We ran vdW-DF3-opt1 on trigonal Sc3Sb2Te (P-3m1) (remark: doubtful: it includes the strain energy of another functional's geometry) and found that its formation enthalpy is -1.10 eV/atom.
We ran MACE-MPA-0 (machine-learned potential) on Si2SnGe (P-4m2) (1 + 1 superlattice) and found that its θ_D from the mean sound velocity is 306.6 K.
We ran PBEsol on rhombohedral LaCsS2 (R-3m) and found that its CBM effective mass is 0.55 m_e.
We ran optPBE-vdW on Cu3Au-type Ir3Nb and found that its N(E) within ~0.4 eV of E_F is 0.461 states/eV per atom.
We ran r2SCAN on tetragonal CdAgCsSe2 (I-4m2) and found that its hole conductivity effective mass (directional harmonic mean) is 0.580 m_e.
When MgTaPtAu (P4/mmm) (2 + 2 superlattice) is calculated with MACE-MPA-0 (machine-learned potential), the c44 is 86.77 GPa, the Poisson's ratio (Voigt–Reuss–Hill average) is 0.320, the v_L (polycrystal) is 3.801 km s⁻¹, the transverse elastic wave velocity in the polycrystal is 1.957 km s⁻¹ and the θ_D from the mean sound velocity is 254.5 K.
When BaSrAg4Pd2 (C2/m) (2 + 2 superlattice) is calculated with r2SCAN, the mean Ba–neighbor distance (13 nearest neighbors) is 3.433 angstrom and the mean Sr–neighbor distance (13 nearest neighbors) is 3.348 angstrom.
We ran PBEsol on U2SOTe2 (P21/m) (2 + 2 superlattice) and found that its maximum site-projected spin moment is 2.070 Bohr magnetons.
When a 2D sheet of Ga2Mn2Se5 (two layers, turned 180°, Se over a deeper Se) is calculated with r²SCAN+rVV10, the N(E) within ~0.2 eV of E_F is 0.056 states/eV per atom, the maximum site-projected spin moment is 4.525 Bohr magnetons and the bilayer E_bind per unit area is 0.261 J/m2.
When Cu4Ge2Se3S3 (Pmm2) (1 + 1 superlattice) is calculated with PBEsol, the volume is 19.5 Å3/atom.
We ran PET-OMat-S (machine-learned potential) on orthorhombic CuZrSi (Pnma) and found that its formation enthalpy is -0.67 eV/atom.
When FeCo2Ga (Fm-3m) is calculated with PBEsol+DMFT, the highest long-lived on-site d-electron moment in the paramagnetic (PM) phase is 2.602 Bohr magnetons and the highest instantaneous on-site magnetic moment of the d electrons is 2.802 Bohr magnetons.